Simulation summary

With r2SCAN+rVV10, we obtain for rock salt ZnO with Se on 4.17% of the anion sites (supercell of Zn48O46Se2, σ_ij = 0 for all components) a CN_eff(Zn) of 5.7, an average first-shell bond length of Zn of 2.138 Å, a CN_eff(O) of 5.8, an average first-shell bond length of O of 2.132 Å, a CN_eff(Se) of 6.0 and an average first-shell bond length of Se of 2.383 Å.